We ran transition-state theory on optB88-vdW//r²SCAN+rVV10 (no better than guessing on published processes) on the initial uptake of (1,3-cyclohexadiene)(p-cymene)ruthenium after the inhibitor acetylacetone (enol) (100 Pa; a layer with a one-molecule gap in each cell wherever it stays) on adsorbate-free Ru(0001) against model SiOCH (methylated a-SiO2, 2.8 Si-bound CH3 and 1.4 OH per square nanometre) (gas-phase precursor at a pressure of 10 Pa) (remark: r2SCAN+rVV10 missed its lab check on sticking probabilities; first steps on ideal surfaces, not a film's selectivity; one patch of a glass that a learned potential made; the limits are for a further step that takes 1 s or no time; the slab may have a lower form; this approach missed its lab check on selectivity; uptake on Ru(0001) is rough; uptake on SiOCH may be too low) and found that its lower bound on log10 of the ratio of uptake rates, Ru(0001) to SiOCH, at 150 °C is 1.1, its lower bound on log10 of the ratio of uptake rates, Ru(0001) to SiOCH, at 250 °C is 0.9, its lower bound on log10 of the ratio of uptake rates, Ru(0001) to SiOCH, at 350 °C is 0.9, its upper limit of log10(R_Ru(0001)/R_SiOCH) for uptake at 150 °C is 6.7, its upper limit of log10(R_Ru(0001)/R_SiOCH) for uptake at 250 °C is 8.0 and its upper limit of log10(R_Ru(0001)/R_SiOCH) for uptake at 350 °C is 8.9.